Crystal, Space group, Case, Functional, DOS within ~0.4 eV of E_F [states/eV per atom], E(ε) − E(0) [meV atom⁻¹], Average in-plane stress (tensile positive) [GPa]
HfZr5Ti4Si6, "Amm2, orthorhombic", under biaxial strain of +3% in the (001) plane, DFT-PBE, 0.666, 24.42, 7.496